Simulation summary

Q: What does DFT-PBEsol give for trigonal In₂AlAs₂Bi (P3m1) (3 GPa)?
A: The electronic DOS in a window of about ±0.2 eV centered on the Fermi energy is 0.142 states/eV per atom.

Task: estimate the DFT-PBEsol result for rhombohedral zinc titanium tin oxide Zn₂TiSnO₆ (R3) (uniaxially strained by +1% along [0001]).
Answer: energy difference ΔE with respect to the unstrained lattice 0.586 meV per atom and tension-positive uniaxial stress 1.956 GPa

Task: estimate the DFT-PBE result for rhombohedral intermetallic NiPt (R-3m) (ε_biax = +2% in the (0001) plane).
Answer: total magnetic moment per atom 0.50 μB per atom
Experimentally, unstrained NiPt (disordered, Fm-3m) has a saturation moment per atom of 0.25 μB (disordered, vibrating sample magnetometer).

Task: estimate the PET-OMat-S (machine-learned potential) result for monoclinic CoNiGeSi (P2₁).
Answer: min. optical phonon freq. at Γ (imag. as negative) 128.5 1/cm

Task: estimate the DFT-PBE result for trigonal intermetallic AuCu₉Ga₂ (P3m1) (ε_biax = +1.6% in the (0001) plane) (remark: doubtful).
Answer: electronic DOS in a window of about ±0.4 eV centered on the Fermi energy 0.322 states/eV per atom

Q: What does PBE+D3(BJ) give for beta-indium monoselenide?
A: The mean atomic volume is 29.5 Å^3/atom.

Task: estimate the DFT-HSE06 result for a two-dimensional crystal of ScAsSe₂Te (fixed ScSbSe₂Te cell) (remark: doubtful).
Answer: CBM depth below vacuum 4.65 eV

Task: estimate the LAK result for a two-dimensional crystal of WS₂ (tungsten disulphide) (fixed WSe₂ cell).
Answer: min. optical phonon freq. at Γ (imag. as negative) 277.5 1/cm

Q: What does DFT-PBE give for TiRuO4 (P-421m)?
A: The electronic DOS in a window of about ±0.4 eV centered on the Fermi energy is 0.524 states/eV per atom, the VRH shear modulus G is 96.04 GPa, the E_VRH is 253.3 GPa, the second-order elastic constant C11 is 301.1 GPa, the second-order elastic constant C12 is 216.4 GPa and the second-order elastic constant C13 is 187.9 GPa.

Q: What does DFT (LDA) give for CuAu-I ordered InGaAs₂ (remark: doubtful: the run may have ended in a false, metastable or unconverged electronic or spin state)?
A: The polycrystalline P-wave velocity is 4.406 km/s, the polycrystalline shear wave velocity is 2.394 km/s and the Debye temperature from elastic constants is 271.4 K.

Q: What does DFT-PBE give for a sheet of GaS (+1.5% uniaxial strain in its plane, at right angles to a shortest lattice vector)?
A: The min. optical phonon freq. at Γ (imag. as negative) is 67.37 1/cm.

Task: estimate the PBE+U result for cubic yttrium chromium cobalt oxide YCr₃Co₄O₁₂ (Im-3).
Answer: ΔHf -1.85 eV atom⁻¹

Task: estimate the DFT-PBEsol result for MgCdSn2O6 (R3) (at 16 GPa).
Answer: effective mass of electrons 0.24 m0

Q: What does DFT (LDA) give for LiICl2 (R-3m)?
A: The density is 2.956 g cm⁻³, the ⟨dNN⟩ is 2.315 angstrom, the cell parameter a is 6.466 angstrom, the unit cell dimension c is 9.529 angstrom and the average distance from the Li site to its 8 nearest neighbors is 3.447 angstrom.

Task: estimate the DFT-PBEsol result for monoclinic lead cadmium mercury selenide PbCd₆HgSe₈ (Pm) (ε_biax = +0.5% in the (001) plane).
Answer: theoretical bandgap energy 0.21 eV

Task: estimate the WC result for orthorhombic hafnium cobalt nickel germanide HfCo₅NiGe₆ (Cmm2) (10 GPa).
Answer: total magnetic moment per atom 0.00 μB per atom